Calculated properties

When the 2D heterostructure In2Se3-tet/MoSe₂ is calculated with r2SCAN+rVV10 with HSE06 band edges, the CBO (In₂Se₃-tet relative to MoSe₂) is -0.164 eV.
When the 2D heterostructure BiITe/BiOI is calculated with r2SCAN+rVV10 with HSE06 band edges, the CBO (BiITe relative to BiOI) is 0.173 eV.
When the 2D heterostructure CH/Mo₀.₅W₀.₅S₂ is calculated with r2SCAN+rVV10 with HSE06 band edges, the CBO (CH relative to Mo₀.₅W₀.₅S₂) is 2.95 eV.
When the 2D heterostructure GeI₂/GaTe is calculated with r2SCAN+rVV10 with HSE06 band edges, the CBO (GeI₂ relative to GaTe) is -0.0739 eV.
When the 2D heterostructure Ca(OH)₂/GeS is calculated with r2SCAN+rVV10 with HSE06 band edges, the CBO (Ca(OH)₂ relative to GeS) is 1.99 eV.
When ZnPS3 on MoSeTe is calculated with r2SCAN+rVV10 with HSE06 band edges, the CBO (ZnPS₃ relative to MoSeTe) is 0.0218 eV.
We ran r2SCAN+rVV10 with HSE06 band edges on the 2D heterostructure CaFI/PtSe₂ and found that its CBO (CaFI relative to PtSe₂) is 2.27 eV.
When the 2D heterostructure MoTe₂/WSi₂N₄ is calculated with r2SCAN+rVV10 with HSE06 band edges, the CBO (MoTe₂ relative to WSi₂N₄) is -0.697 eV.
We ran r2SCAN+rVV10 with HSE06 band edges on the 2D heterostructure InSe/WSe₂ and found that its CBO (InSe relative to WSe₂) is -0.522 eV.
When the 2D heterostructure WSSe/MgAl₂Se₄ is calculated with r2SCAN+rVV10 with HSE06 band edges, the CBO (WSSe relative to MgAl₂Se₄) is -0.0337 eV.
When PtSTe on ZrS2 is calculated with r2SCAN+rVV10 with HSE06 band edges (remark: unreliable, as it has next to no gap), the CBO (PtSTe relative to ZrS₂) is 0.974 eV.
We ran r2SCAN+rVV10 with HSE06 band edges on MoTeS on ZrSSe and found that its CBO (MoTeS relative to ZrSSe) is 0.194 eV.
We ran r2SCAN+rVV10 with HSE06 band edges on the 2D heterostructure WTeS/MoSi₂N₄ and found that its CBO (WTeS relative to MoSi₂N₄) is -0.780 eV.
We ran r2SCAN+rVV10 with HSE06 band edges on the 2D heterostructure CaI₂/MoTeSe and found that its CBO (CaI₂ relative to MoTeSe) is 1.73 eV.
We ran r2SCAN+rVV10 with HSE06 band edges on Bi2Te2Se on PbI2 and found that its CBO (Bi₂Te₂Se relative to PbI₂) is -0.713 eV.
We ran r2SCAN+rVV10 with HSE06 band edges on the 2D heterostructure SnS/MoSSe and found that its CBO (SnS relative to MoSSe) is 0.610 eV.
We ran r2SCAN+rVV10 with HSE06 band edges on YOI on BiITe and found that its CBO (YOI relative to BiITe) is 2.18 eV.
When the 2D heterostructure MoTe₂/ZrS₃ is calculated with r2SCAN+rVV10 with HSE06 band edges, the CBO (MoTe₂ relative to ZrS₃) is 0.856 eV.
When AlOCl on PdSe2 is calculated with r2SCAN+rVV10 with HSE06 band edges, the CBO (AlOCl relative to PdSe₂) is 2.31 eV.
When the 2D heterostructure AlOCl/In2Se3-oct is calculated with r2SCAN+rVV10 with HSE06 band edges, the CBO (AlOCl relative to In₂Se₃-oct) is 4.02 eV.
We ran r2SCAN+rVV10 with HSE06 band edges on the 2D heterostructure MoSSe/WSi₂N₄ and found that its CBO (MoSSe relative to WSi₂N₄) is -0.654 eV.
When the 2D heterostructure HfSe₂/MgPSe₃ is calculated with r2SCAN+rVV10 with HSE06 band edges, the CBO (HfSe₂ relative to MgPSe₃) is -1.17 eV.
When the 2D heterostructure CdBr₂/HfS₃ is calculated with r2SCAN+rVV10 with HSE06 band edges, the CBO (CdBr₂ relative to HfS₃) is 1.09 eV.
When the 2D heterostructure ZrSSe/WS₂ is calculated with r2SCAN+rVV10 with HSE06 band edges, the CBO (ZrSSe relative to WS₂) is -1.11 eV.
When the 2D heterostructure PtTeSe/WSi₂N₄ is calculated with r2SCAN+rVV10 with HSE06 band edges, the CBO (PtTeSe relative to WSi₂N₄) is -1.51 eV.
We ran r2SCAN+rVV10 with HSE06 band edges on CdBr2 on ZrS3 and found that its CBO (CdBr₂ relative to ZrS₃) is 1.08 eV.
We ran r2SCAN+rVV10 with HSE06 band edges on the 2D heterostructure BiOI/MoSeS and found that its CBO (BiOI relative to MoSeS) is -0.513 eV.
We ran r2SCAN+rVV10 with HSE06 band edges on the 2D heterostructure MoSSe/PtTeS and found that its CBO (MoSSe relative to PtTeS) is 1.45 eV.
When the 2D heterostructure WSi₂N₄/MoSe₂ is calculated with r2SCAN+rVV10 with HSE06 band edges, the CBO (WSi₂N₄ relative to MoSe₂) is 0.831 eV.
When the 2D heterostructure PtS₂/MoTe₂ is calculated with r2SCAN+rVV10 with HSE06 band edges, the CBO (PtS₂ relative to MoTe₂) is -0.412 eV.
We ran r2SCAN+rVV10 with HSE06 band edges on the 2D heterostructure ZrSeS/PtSe₂ and found that its CBO (ZrSeS relative to PtSe₂) is -0.704 eV.
We ran r2SCAN+rVV10 with HSE06 band edges on the 2D heterostructure PtSe₂/ZrNBr and found that its CBO (PtSe₂ relative to ZrNBr) is 0.339 eV.